Calculated properties

LaBrI<sub>2</sub> (P2<sub>1</sub>/m) by DFT-PBEsol → static dielectric constant ε<sub>0</sub> 10
TaPt<sub>5</sub> (P2/m) by HSE12s → DOS within ~0.4 eV of E<sub>F</sub> 0.546 states/eV per atom
Mn3Pd2 (P4/mmm) by PET-OMat-S (machine-learned potential) (remark: not the ground state) → E<sub>form</sub> -0.1 eV per atom
CoGaGe (F-43m) by PET-OMat-S (machine-learned potential) → B<sub>0</sub> 113 GPa
MnNiCu2 (I4/mmm), on the lattice of MnPtCu2 by DFT (r2SCAN) → calculated bandgap 0.0 eV
InGaAlP<sub>3</sub> (Pmm2), same cell size and shape as InGaAlAs<sub>3</sub> by hybrid DFT (HSE06) → calculated bandgap 1.7 eV
CuAl2-type Ta2Ni (I4/mcm) by MS-PBEl → DOS within ~0.2 eV of E<sub>F</sub> 0.962 states/eV per atom
Zr<sub>2</sub>Ni<sub>2</sub>Sn (Cmmm) by HISS (remark: without LO-TO splitting) → highest-frequency Γ mode without LO–TO splitting 256 cm^-1
HfRhPtPd (Pmmm) by DFT (r2SCAN) → E<sub>form</sub> -1.0 eV per atom
ordered Mg<sub>0.75</sub>Zn<sub>0.25</sub>O (Cmmm), +3.6% biaxial strain in (001), no Poisson relaxation by hybrid DFT (HSE06) → calculated minimum direct band gap 4.717 eV
Mg2CdZnTe4 (P-4m2) by LDA+U → hole eff. mass (directional harmonic avg.) 0.288 m0, VRH shear modulus G 15.08 GPa, Young's modulus (Voigt–Reuss–Hill average) 40.58 GPa, elastic stiffness c11 69.01 GPa, elastic stiffness c12 24.85 GPa
Heusler FeCo2Ge (Fm-3m), -0.8% uniaxial strain along [111] by DFT-PBEsol → DOS within ~0.2 eV of E<sub>F</sub> 1.188 states/eV per atom, average electron speed at the Fermi level 2.085 10⁵ m/s, spin polarization near the Fermi level -68.33 %, largest local spin magnetic moment μ<sub>spin</sub> 2.785 μB, elastic strain energy 0.773 meV/atom, σ (uniaxial, tension positive) -2.599 GPa
MnZrF6 (R-3) by hybrid DFT (HSE06) → calculated bandgap 5.5 eV
Hg7Sn (Fm-3m) by GAM → B<sub>0</sub> 9 GPa
ordered Hf<sub>0.6</sub>Zr<sub>0.4</sub>S<sub>1.2</sub>Se<sub>0.8</sub> (P3m1) by HSE06+D3(BJ) → CBM effective mass 0.65 m0
In<sub>2</sub>Au<sub>2</sub>Pd (P-3m1) by DFT-PBEsol → DOS within ~0.2 eV of E<sub>F</sub> 0.368 states/eV per atom, directionally averaged bare plasma frequency 7.402 eV, Drude plasma frequency for light polarized in the basal plane 7.298 eV, unscreened plasma frequency along c 7.604 eV, ρ × λ (directional average) 9.787 10⁻¹⁶ Ω m², product of resistivity and electron mean free path in the ab plane 9.759 10⁻¹⁶ Ω m²
CaAl<sub>2</sub>O<sub>4</sub> (monocalcium aluminate) (P2<sub>1</sub>/m), uniaxial [100] strain of +2.4%, laterally clamped by B1WC → calculated bandgap 6.6 eV
Pb2CdSSe2 (Imm2) by vdW-DF3-opt2 (remark: doubtful: it includes the strain energy of another functional's geometry) → E<sub>form</sub> -0.6 eV per atom
Cd<sub>2</sub>ScGe (P4/mmm) by hybrid DFT (HSE06) → elastic stiffness c33 87.49 GPa, elastic stiffness c44 31.71 GPa, VRH Poisson's ratio 0.295, aggregate compressional wave velocity V<sub>P</sub> 4.073 km/s, polycrystalline shear wave velocity 2.196 km/s, Debye temperature derived from elastic moduli 267.9 K
CuInGeS<sub>4</sub> (I-4) by DFT (LDA) → calculated minimum direct band gap 1.141 eV
NiPtF<sub>6</sub> (R-3), +1.5% biaxial strain in (10-10), no Poisson relaxation by r2SCAN+rVV10 → largest local spin magnetic moment μ<sub>spin</sub> 1.735 μB, elastic strain energy 2.415 meV/atom, mean in-plane normal stress in the tension-positive convention 2.159 GPa
HfTiNb6 (Cmmm) by DFT-PBEsol → lattice constant a 6.558 angstrom, cell length b 9.311 angstrom, lattice constant c 4.655 angstrom, D<sub>calc</sub> 9.159 g/cc, average nearest-neighbor distance 2.825 angstrom
TiPd5Si4 (P4/mmm), on the lattice of TiRu5Si4 by BEEF-vdW → DOS within ~0.2 eV of E<sub>F</sub> 0.539 states/eV per atom, spin polarization near the Fermi level 3.33 %, largest local spin magnetic moment μ<sub>spin</sub> 0.488 μB
InGa3PSb3 (P3m1), -1% uniaxial strain along [0001] by DFT (r2SCAN) (remark: without LO-TO splitting) → highest-frequency Γ mode without LO–TO splitting 345 cm^-1